DFT results

With HSE06@PBE, we obtain for Al1 In1 O3 (#161) a computed Eg^dir of 4.036 eV.
With PBEsol, we obtain for lanthanum niobate (#115) (at 12 GPa) a mh* (harmonic average over directions) of 1.808 m_e.